{"compound": "Dy-doped, O-deficient tetragonal ZrO₂ (P42/nmc) with Dy on 12.5% of cation sites and compensating vacancies on 3.12% of O sites", "system": "zero pressure, one Zr₂₈Dy₄O₆₂ SQS", "method": "DFT (PBEsol)", "remark": "the same calculation in r2SCAN+rVV10 missed its lab check", "mean strain-clamped static permittivity, electronic plus ionic": 38.4, "lowest principal static dielectric constant at constant strain": 30.4, "intermediate principal component of the static permittivity tensor (clamped)": 38.1, "highest principal static relative permittivity at constant strain": 46.9}
{"compound": "monoclinic ZrO₂, space group P21/c, with C substituted on 6.25% of the cation sublattice", "system": "zero pressure, one Zr₃₀C₂O₆₄ SQS", "method": "DFT (PBEsol)", "mean strain-clamped static permittivity, electronic plus ionic": 19.3, "lowest principal static dielectric constant at constant strain": 16.9, "intermediate principal component of the static permittivity tensor (clamped)": 20.2, "highest principal static relative permittivity at constant strain": 20.9}
{"compound": "tetragonal polymorph of HfO₂ (P42/nmc) with 6.25% of its cation sites taken by Lu and 6.25% by Nb", "system": "zero pressure, one Hf₂₈Lu₂Nb₂O₆₄ SQS", "method": "HSE06 hybrid DFT", "remark": "the same calculation in r2SCAN+rVV10 missed its lab check; the tetragonal cell is distorted, and is tetragonal only on average; the cell is held, and may deform if free; functionals disagree widely", "mean strain-clamped static permittivity, electronic plus ionic": 42.1, "lowest principal static dielectric constant at constant strain": 20.9, "intermediate principal component of the static permittivity tensor (clamped)": 45.1, "highest principal static relative permittivity at constant strain": 60.3}
{"compound": "NaTaO₃ (perovskite)", "system": "(001) film at +3% biaxial strain, space group Cc, pseudocubic axes a ≤ b, single domain at 0 K and fixed strain", "method": "r2SCAN+rVV10 with PBEsol's Born charges and ε∞", "remark": "this method missed its lab check; the cell is polar, so this may be a frozen ferroelectric's response; the soft mode is very sensitive to the pseudopotentials", "mean zero-frequency dielectric permittivity ε(0)": 61.3, "total (electronic + ionic) out-of-plane dielectric constant": 48.3, "ε_a(0)": 65.3, "static dielectric constant along b": 70.3, "total (ionic + electronic) dielectric constant in the c direction": 48.3}
{"compound": "orthorhombic Pca2_1 ZrO₂ with La and Y on 3.12% and 3.12% of the cation sites and compensating V_O on 1.56% of the O sites", "system": "zero pressure, one Zr₃₀LaYO₆₃ SQS", "method": "r2SCAN meta-GGA", "mean strain-clamped static permittivity, electronic plus ionic": 26.3, "low-frequency dielectric constant along [100], the long axis, at constant strain": 22.5, "static dielectric constant along b at fixed strain": 27.5, "ε_cc(0) at fixed strain, c being the polar axis": 29.0}
{"compound": "polar orthorhombic (Pca21) HfO2 with Ce on 12.5% of the cation sites, with the dopants clustered on neighbouring sites", "system": "stress-free, Hf28Ce4O64 cell", "method": "r2SCAN meta-GGA", "mean strain-clamped static permittivity, electronic plus ionic": 24.4, "low-frequency dielectric constant along [100], the long axis, at constant strain": 21.3, "static dielectric constant along b at fixed strain": 26.2, "ε_cc(0) at fixed strain, c being the polar axis": 25.6}
{"compound": "monoclinic (P21/c) Hf0.5Zr0.5O2 with Y on 12.5% of the cation sites, Ce on 6.25% of the cation sites and compensating vacancies on 3.12% of the O sites", "system": "stress-free, one quasi-random Hf13Zr13Y4Ce2O62 cell", "method": "r2SCAN+rVV10", "remark": "the monoclinic phase is strongly distorted", "mean strain-clamped static permittivity, electronic plus ionic": 19.4, "lowest principal static dielectric constant at constant strain": 18.0, "intermediate principal component of the static permittivity tensor (clamped)": 18.9, "highest principal static relative permittivity at constant strain": 21.4}
{"compound": "tetragonal (P42/nmc) Hf0.5Zr0.5O2 with Ca on 3.12% of the cation sites and compensating vacancies on 1.56% of the O sites", "system": "clamped to the polar phase's (001) plane at -2% biaxial strain, in its own lowest orientation, one quasi-random Zr16Hf15CaO63 cell", "method": "r2SCAN meta-GGA", "remark": "the same calculation in r2SCAN+rVV10 missed its lab check", "mean strain-clamped static permittivity, electronic plus ionic": 57.1, "out-of-plane static dielectric constant at fixed strain, with the fourfold axis along the film normal": 19.4, "lowest principal static dielectric constant at constant strain": 19.2, "intermediate principal component of the static permittivity tensor (clamped)": 57.8, "highest principal static relative permittivity at constant strain": 94.4}
{"compound": "monoclinic (P21/c) ZrO2 with Ge on 12.5% of the cation sites, with the dopants filling adjacent cation planes in turn, normal to the polar phase's b axis", "system": "stress-free, Zr28Ge4O64 cell", "method": "DFT (PBEsol)", "mean strain-clamped static permittivity, electronic plus ionic": 19.8, "lowest principal static dielectric constant at constant strain": 17.2, "intermediate principal component of the static permittivity tensor (clamped)": 20.4, "highest principal static relative permittivity at constant strain": 21.9}
{"compound": "rutile-structured TiO₂", "system": "film orientation: (111), biaxial strain: +1%, SG: C2/c, axes: ideal rutile cell, a ≤ b, T: 0 K, single domain, constant strain", "method": "DFT-LDA", "remark": "the same calculation in r2SCAN+rVV10 missed its lab check; its symmetry isn't settled; undoped rutile TiO2 comes out much too soft", "mean zero-frequency dielectric permittivity ε(0)": 346, "total (electronic + ionic) out-of-plane dielectric constant": 313, "ε_a(0)": 244, "static dielectric constant along b": 244, "total (ionic + electronic) dielectric constant in the c direction": 550}
{"compound": "(W, N) co-doped anatase TiO₂ (1 W_Ti + 2 N_O in 8 f.u.)", "system": "lowest-energy config. found, zero-stress cell, s.g. Cm, ideal-anatase axes a ≤ b, monodomain, const. strain, 0 K", "method": "r2SCAN+rVV10 with PBEsol's Born charges and ε∞", "remark": "this method missed its lab check", "mean zero-frequency dielectric permittivity ε(0)": 44.9, "ε_a(0)": 50.8, "static dielectric constant along b": 56.1, "total (ionic + electronic) dielectric constant in the c direction": 27.9}
{"compound": "Al-doped, O-deficient tetragonal ZrO₂ (P42/nmc) with Al on 6.25% of cation sites and compensating vacancies on 1.56% of O sites", "system": "+1% biaxial strain relative to the polar phase's (111) plane, lowest-energy orientation for this phase, one Zr₃₀Al₂O₆₃ SQS cell", "method": "r2SCAN+rVV10", "remark": "this method missed its lab check", "mean strain-clamped static permittivity, electronic plus ionic": 54.6, "clamped static out-of-plane κ for a fourfold axis about 55° to the film normal": 38.0, "lowest principal static dielectric constant at constant strain": 19.3, "intermediate principal component of the static permittivity tensor (clamped)": 50.3, "highest principal static relative permittivity at constant strain": 94.0}
{"compound": "Ga-substituted polar orthorhombic Hf₀.₅Zr₀.₅O₂ with Ga on 6.25% of cation sites and 1.56% of the O sites vacant to compensate it", "system": "(001) film, in-plane biaxial strain -3%, a single quasi-random Hf₁₅Zr₁₅Ga₂O₆₃ configuration", "method": "r2SCAN meta-GGA", "remark": "not checked against measurements", "mean strain-clamped static permittivity, electronic plus ionic": 23.0, "static dielectric constant normal to the film at fixed strain": 27.6, "average ion-clamped dielectric constant ε_∞": 4.84, "low-frequency dielectric constant along [100], the long axis, at constant strain": 19.1, "static dielectric constant along b at fixed strain": 22.3, "ε_cc(0) at fixed strain, c being the polar axis": 27.6}
{"compound": "La-substituted polar orthorhombic Hf₀.₅Zr₀.₅O₂ with La on 6.25% of cation sites and 1.56% of the O sites vacant to compensate it", "system": "(111) film, in-plane biaxial strain -3%, a single quasi-random Hf₁₅Zr₁₅La₂O₆₃ configuration", "method": "DFT (PBEsol)", "remark": "not checked against measurements", "mean strain-clamped static permittivity, electronic plus ionic": 26.7, "static dielectric constant normal to the film at fixed strain": 28.6, "average ion-clamped dielectric constant ε_∞": 5.28, "low-frequency dielectric constant along [100], the long axis, at constant strain": 21.5, "static dielectric constant along b at fixed strain": 26.2, "ε_cc(0) at fixed strain, c being the polar axis": 32.6}
{"compound": "t-phase ZrO₂ (space group P42/nmc) with 6.25 cation% Ge", "system": "zero pressure, one Zr₃₀Ge₂O₆₄ SQS", "method": "DFT (PBEsol)", "remark": "the same calculation in r2SCAN+rVV10 missed its lab check", "mean strain-clamped static permittivity, electronic plus ionic": 41.4, "lowest principal static dielectric constant at constant strain": 21.1, "intermediate principal component of the static permittivity tensor (clamped)": 50.3, "highest principal static relative permittivity at constant strain": 52.7}
{"compound": "P42/nmc Hf₀.₅Zr₀.₅O₂ containing 12.5 cation% Al, 6.25 cation% Ce and compensating vacancies on 3.12% of O sites", "system": "zero pressure, one Hf₁₃Zr₁₃Al₄Ce₂O₆₂ SQS", "method": "DFT (PBEsol)", "remark": "the same calculation in r2SCAN+rVV10 missed its lab check; the tetragonal cell is distorted, and is tetragonal only on average", "mean strain-clamped static permittivity, electronic plus ionic": 28.5, "lowest principal static dielectric constant at constant strain": 22.3, "intermediate principal component of the static permittivity tensor (clamped)": 29.6, "highest principal static relative permittivity at constant strain": 33.6}
{"compound": "Y-doped, O-deficient tetragonal HfO₂ (P42/nmc) with Y on 6.25% of cation sites and compensating vacancies on 1.56% of O sites", "system": "+1% biaxial strain relative to the polar phase's (111) plane, lowest-energy orientation for this phase, one Hf₃₀Y₂O₆₃ SQS cell", "method": "DFT-LDA", "remark": "the same calculation in r2SCAN+rVV10 missed its lab check; the tetragonal cell is distorted, and is tetragonal only on average", "mean strain-clamped static permittivity, electronic plus ionic": 41.5, "clamped static out-of-plane κ for a fourfold axis about 55° to the film normal": 29.7, "lowest principal static dielectric constant at constant strain": 20.0, "intermediate principal component of the static permittivity tensor (clamped)": 36.4, "highest principal static relative permittivity at constant strain": 68.2}
{"compound": "Sc-substituted polar orthorhombic HfO₂ with Sc on 12.5% of cation sites and 3.12% of the O sites vacant to compensate it", "system": "(111) film, in-plane biaxial strain -2%, a single quasi-random Hf₂₈Sc₄O₆₂ configuration", "method": "DFT-LDA", "remark": "not checked against measurements", "mean strain-clamped static permittivity, electronic plus ionic": 22.3, "static dielectric constant normal to the film at fixed strain": 23.3, "average ion-clamped dielectric constant ε_∞": 5.10, "low-frequency dielectric constant along [100], the long axis, at constant strain": 19.0, "static dielectric constant along b at fixed strain": 21.8, "ε_cc(0) at fixed strain, c being the polar axis": 26.2}
{"compound": "(Ba, Ta) co-doped anatase TiO₂ (1 Ba_Ti + 2 Ta_Ti in 8 f.u.)", "system": "most stable configuration found, cell and ions fully relaxed, P2 symmetry, ideal anatase axes (a ≤ b), single-domain response at fixed strain, T = 0 K", "method": "r2SCAN+rVV10 with PBEsol's Born charges and ε∞", "remark": "this method missed its lab check", "mean zero-frequency dielectric permittivity ε(0)": 30.7, "ε_a(0)": 34.8, "static dielectric constant along b": 34.8, "total (ionic + electronic) dielectric constant in the c direction": 22.6}
{"compound": "rock-salt MgO supercell with 1 of its 16 Mg atoms replaced by Be", "system": "(001) film clamped to the lattice of VN, space group Cm, pseudocubic axes a ≤ b, single domain at 0 K and fixed strain", "method": "r2SCAN+rVV10 with PBEsol's Born charges and ε∞", "remark": "this method missed its lab check; r2SCAN+rVV10 misses the rise in permittivity seen in real (Be,Mg)O films", "mean zero-frequency dielectric permittivity ε(0)": 9.95, "total (electronic + ionic) out-of-plane dielectric constant": 11.7, "ε_a(0)": 9.07, "static dielectric constant along b": 9.07, "total (ionic + electronic) dielectric constant in the c direction": 11.7}
{"compound": "Mg-doped, O-deficient tetragonal Hf₀.₅Zr₀.₅O₂ (P42/nmc) with Mg on 3.12% of cation sites and compensating vacancies on 1.56% of O sites", "system": "zero pressure, one Zr₁₆Hf₁₅MgO₆₃ SQS", "method": "HSE06 hybrid DFT", "remark": "the same calculation in r2SCAN+rVV10 missed its lab check; the cell is held, and may deform if free; functionals disagree widely", "mean strain-clamped static permittivity, electronic plus ionic": 66.4, "lowest principal static dielectric constant at constant strain": 19.2, "intermediate principal component of the static permittivity tensor (clamped)": 79.3, "highest principal static relative permittivity at constant strain": 100.8}
{"compound": "P21/c ZrO₂ with 6.25% of the cations replaced by Mg, charge-balanced by O vacancies at 3.12% site concentration", "system": "+2% biaxial strain relative to the polar phase's (001) plane, lowest-energy orientation for this phase, one Zr₃₀Mg₂O₆₂ SQS cell", "method": "r2SCAN meta-GGA", "remark": "not checked against measurements", "mean strain-clamped static permittivity, electronic plus ionic": 19.3, "strain-clamped static permittivity along the film normal, with both the long axis and the twofold axis in the plane of the film": 20.9, "average ion-clamped dielectric constant ε_∞": 4.69, "lowest principal static dielectric constant at constant strain": 16.8, "intermediate principal component of the static permittivity tensor (clamped)": 20.0, "highest principal static relative permittivity at constant strain": 21.0}
{"compound": "P21/c HfO₂ with 6.25% of the cations replaced by Sr, charge-balanced by O vacancies at 3.12% site concentration", "system": "+2% biaxial strain relative to the polar phase's (111) plane, lowest-energy orientation for this phase, one Hf₃₀Sr₂O₆₂ SQS cell", "method": "r2SCAN+rVV10", "remark": "not checked against measurements", "mean strain-clamped static permittivity, electronic plus ionic": 18.9, "static ε_zz at fixed strain, z along the film normal, the long axis at about 55° and the twofold axis at about 55° to z, and z within the obtuse angle": 21.2, "average ion-clamped dielectric constant ε_∞": 4.58, "lowest principal static dielectric constant at constant strain": 15.7, "intermediate principal component of the static permittivity tensor (clamped)": 19.5, "highest principal static relative permittivity at constant strain": 21.6}
{"compound": "tetragonal (P42/nmc) Hf0.5Zr0.5O2 with Sc on 12.5% of the cation sites and compensating vacancies on 3.12% of the O sites", "system": "clamped to the polar phase's (001) plane at 0% biaxial strain, in its own lowest orientation, one quasi-random Hf14Zr14Sc4O62 cell", "method": "DFT (PBEsol)", "remark": "the same calculation in r2SCAN+rVV10 missed its lab check; the tetragonal cell is distorted, and is tetragonal only on average", "mean strain-clamped static permittivity, electronic plus ionic": 39.6, "static relative permittivity perpendicular to the film plane, strain held fixed, 4-fold axis lying in the plane": 45.2, "lowest principal static dielectric constant at constant strain": 21.0, "intermediate principal component of the static permittivity tensor (clamped)": 36.4, "highest principal static relative permittivity at constant strain": 61.4}
{"compound": "Sc-doped, O-deficient tetragonal HfO₂ (P42/nmc) with Sc on 6.25% of cation sites and compensating vacancies on 1.56% of O sites", "system": "+3% biaxial strain relative to the polar phase's (111) plane, lowest-energy orientation for this phase, one Hf₃₀Sc₂O₆₃ SQS cell", "method": "DFT-LDA", "remark": "the same calculation in r2SCAN+rVV10 missed its lab check; the tetragonal cell is distorted, and is tetragonal only on average", "mean strain-clamped static permittivity, electronic plus ionic": 28.1, "clamped static out-of-plane κ for a fourfold axis about 55° to the film normal": 21.7, "lowest principal static dielectric constant at constant strain": 18.8, "intermediate principal component of the static permittivity tensor (clamped)": 24.9, "highest principal static relative permittivity at constant strain": 40.5}
{"compound": "polar orthorhombic (Pca21) HfO2 with Y on 6.25% of the cation sites, compensating vacancies on 1.56% of the O sites and uncompensated vacancies on 3.12% of the O sites", "system": "stress-free, one quasi-random Hf30Y2O61 cell", "method": "DFT (PBEsol)", "remark": "not checked against measurements; an electronic state is unsure", "mean strain-clamped static permittivity, electronic plus ionic": 22.4, "average ion-clamped dielectric constant ε_∞": 5.53, "low-frequency dielectric constant along [100], the long axis, at constant strain": 20.2, "static dielectric constant along b at fixed strain": 24.0, "ε_cc(0) at fixed strain, c being the polar axis": 22.9}
{"compound": "P21/c phase of Hf₀.₅Zr₀.₅O₂", "system": "zero pressure, one Hf₁₆Zr₁₆O₆₄ SQS", "method": "DFT-LDA", "mean strain-clamped static permittivity, electronic plus ionic": 18.5, "lowest principal static dielectric constant at constant strain": 15.0, "intermediate principal component of the static permittivity tensor (clamped)": 19.2, "highest principal static relative permittivity at constant strain": 21.2}
{"compound": "TiO₂ in the rutile structure with Lu on 1 of the Ti sites and F on 1 of the O sites in 8 formula units", "system": "T = 0 K, single domain, strain fixed at the zero-stress geometry, most favorable configuration found, SG Imm2, ideal rutile cell axes, a ≤ b", "method": "DFT-LDA", "remark": "the same calculation in r2SCAN+rVV10 missed its lab check; undoped rutile TiO2 comes out much too soft", "mean zero-frequency dielectric permittivity ε(0)": 85.9, "ε_a(0)": 88.8, "static dielectric constant along b": 88.8, "total (ionic + electronic) dielectric constant in the c direction": 80.2}
{"compound": "CaTiO₃ (perovskite, 8 f.u. cell, 1 Nb in place of Ti, 1 N in place of O)", "system": "most stable configuration found, fully relaxed, P1 symmetry, pseudocubic a ≤ b ≤ c, clamped single-domain values at 0 K", "method": "DFT (PBEsol)", "remark": "the same calculation in r2SCAN+rVV10 missed its lab check; functionals disagree on how polar it is; the cell is polar, so this may be a frozen ferroelectric's response; r2SCAN+rVV10 overestimates undoped CaTiO3's permittivity", "mean zero-frequency dielectric permittivity ε(0)": 150, "ε_a(0)": 196, "static dielectric constant along b": 156, "total (ionic + electronic) dielectric constant in the c direction": 97.3}
{"compound": "rocksalt MgO", "system": "(111) epilayer, in-plane strain -1%, space group R3̄m, pseudocubic a ≤ b ≤ c, monodomain, strain clamped, T = 0 K", "method": "DFT (PBEsol)", "remark": "not checked against measurements; r2SCAN+rVV10 misses the rise in permittivity seen in real (Be,Mg)O films", "mean zero-frequency dielectric permittivity ε(0)": 9.63, "total (electronic + ionic) out-of-plane dielectric constant": 9.65, "ε_a(0)": 9.63, "static dielectric constant along b": 9.63, "total (ionic + electronic) dielectric constant in the c direction": 9.63}
{"compound": "SrTiO₃ (perovskite, 4 f.u. cell, 3 Ba in place of Sr)", "system": "lowest arrangement found, (001) film at -1% biaxial strain, space group Pm, pseudocubic axes a ≤ b, single domain at 0 K and fixed strain", "method": "DFT (PBEsol)", "remark": "the same calculation in r2SCAN+rVV10 missed its lab check; functionals give different space groups; for one orientation of the dopants; the cell is polar, so this may be a frozen ferroelectric's response; omits the quantum motion that keeps real SrTiO3 non-polar", "mean zero-frequency dielectric permittivity ε(0)": 305, "total (electronic + ionic) out-of-plane dielectric constant": 38.0, "ε_a(0)": 438, "static dielectric constant along b": 438, "total (ionic + electronic) dielectric constant in the c direction": 38.0}
{"compound": "Al-substituted polar orthorhombic HfO₂ with Al on 6.25% of cation sites and 1.56% of the O sites vacant to compensate it", "system": "(001) film, in-plane biaxial strain -1%, a single quasi-random Hf₃₀Al₂O₆₃ configuration", "method": "DFT (PBEsol)", "remark": "not checked against measurements", "mean strain-clamped static permittivity, electronic plus ionic": 23.2, "static dielectric constant normal to the film at fixed strain": 26.3, "average ion-clamped dielectric constant ε_∞": 5.04, "low-frequency dielectric constant along [100], the long axis, at constant strain": 19.9, "static dielectric constant along b at fixed strain": 23.5, "ε_cc(0) at fixed strain, c being the polar axis": 26.3}